Within HSE06, NaAgO2 (sodium silver oxide) [Cmcm] is found to have a calculated energy band gap of 2.14 eV.

Within HSE06, CaMnZnP2 [P21/m] is found to have a calculated energy band gap of 1.22 eV.

Within r²SCAN, Zn2(PO4)(OH) (zinc hydroxide phosphate) [P-1] is found to have a calculated energy band gap of 4.01 eV.

tetragonal zircon bismuth vanadium tetraoxide [I41/amd] was studied in HSE06, where its calculated energy band gap equals 3.70 eV.